Calculated properties

carbon ditelluride (CTe2) [P42/mnm, No. 136], at p = 2 GPa
functional: HSE
remark: doubtful
mean electron mass: 0.45 m_e

CoSc2O [R-3m], -3% uniaxial strain along [0001], other dimensions held
functional: r²SCAN
density of states within about 0.2 eV of the Fermi level: 0.650 states/eV per atom
mean Fermi velocity: 3.255 10⁵ m/s
energy relative to the unstrained cell: 9.756 meV/atom
uniaxial stress, positive in tension: -8.181 GPa

LiAg2SbSe4 [P-42m]
functional: AM05
elastic Debye temperature: 104.8 K

NaLiVF6 [P312]
functional: OFR2
density of states within about 0.2 eV of the Fermi level: 0.851 states/eV per atom
spin polarisation near the Fermi level: 100 %
largest spin moment on one atom: 0.987 μB

As1 B2 Sb1 [R3m, No. 160]
functional: DD-r2SCANH
theoretical smallest direct gap: 1.798 eV

Fe7 Sc1 Zr1 [Cm, No. 8]
functional: MACE-MPA-0 (machine-learned potential)
volume: 13.9 Å³/atom

Cs3 F6 Tl1 [I4/mmm, No. 139]
functional: GGA-PBEsol
energy of formation: -2.40 eV/atom

sodium hexafluorotantalate (NaTaF6) [Fm-3m, No. 225], +1% equibiaxial strain in (111)
functional: r²SCAN
volume: 18.1 Å³/atom

N2 Ta1 W1 [Imm2, No. 44]
functional: r2SCAN+SOC
energy of formation: -0.75 eV/atom

B4 N3 P1 [Amm2, No. 38]
functional: GFN1-xTB (tight binding)
bulk modulus: 287 GPa

Rh3 Y2 Zr2 [R-3m, No. 166]
functional: GGA-PBEsol
volume: 20.7 Å³/atom

ordered Mg0.5Cd0.5S [P4/mmm, No. 123]
functional: r²SCAN
density: 4.355 g/cm³
mean distance to the nearest neighbour: 2.674 Å
lattice constant a: 3.782 Å
lattice constant c: 5.355 Å
mean distance from the S site to its 6 nearest neighbours: 2.675 Å